Simulation summary

Crystal  Symmetry  System  Method  Electron effective mass [electron masses]
BN  F-43m  +2% biaxial strain in the (111) plane, other dimensions held  non-SCC DFTB (tight binding)  0.54